First-principles data

Crystal & Space group & Theory & Remark & Result \\
\hline
Pd$_{13}$S$_2$ & P$\bar{1}$, #2 & r²SCAN & - & worst-axis ρ$_{0λ}$ 22.8 ×10⁻¹⁶ Ω m² \\
SrAgZnGa$_2$ & I$\bar{4}$m2, #119 & r²SCAN & - & size of the Ga NMR quadrupolar coupling C$_Q$ 7.05 MHz; highest-frequency Ga NQR line 3.79 MHz \\
K2NdTbSe4 & P2/m & r2SCAN+rVV10 & 4f levels left out & calculated minimum direct band gap 2.16 eV \\
KEr(SeO$_4$)$_2$ & P$\bar{3}$, #147 & r²SCAN & - & 3p orbital population per K atom (occupied states) 6.0; band center ε_3p − E$_{VBM}$ of occupied K states -10.72 eV; 5d orbital population per Er atom (occupied states) 1.2; band center ε_5d − E$_{VBM}$ of occupied Er states -3.26 eV; 4p orbital population per Se atom (occupied states) 1.4; band center ε_4p − E$_{VBM}$ of occupied Se states -5.15 eV \\
Ag$_3$Cr(PO$_4$)$_2$ & C2/m, #12 & r2SCAN+SOC & - & magneto-crystalline anisotropy energy density K$_{MCA}$ 0.035 MJ/m³; MCA energy 0.036 meV per magnetic atom \\
Ni$_3$Ge$_2$ & R$\bar{3}$m, #166 & r²SCAN & - & average QTAIM atomic volume of Ni 11.2 Å3; average QTAIM atomic volume of Ge 15.5 Å3 \\
WMo$_2$Cr & P4mm, #99 & r²SCAN & - & V$_{zz}$ at the W nucleus -0.76 ×10²¹ V/m²; quadrupole asymmetry parameter for tungsten 0.00; V$_{zz}$ at the Cr nucleus -1.31 ×10²¹ V/m²; quadrupole asymmetry parameter for chromium 0.00; size of the Cr NMR quadrupolar coupling C$_Q$ 4.76 MHz; highest-frequency Cr NQR line 2.38 MHz \\
Ga$_5$Al$_3$ & C2/m, #12 & r²SCAN & - & 4s orbital population per Ga atom (occupied states) 1.2; barycentre of the filled part of the Ga 4s band referenced to the Fermi energy -5.47 eV; 4p orbital population per Ga atom (occupied states) 1.9; barycentre of the filled part of the Ga 4p band referenced to the Fermi energy -4.54 eV; 3p orbital population per Al atom (occupied states) 1.8; barycentre of the filled part of the Al 3p band referenced to the Fermi energy -4.86 eV \\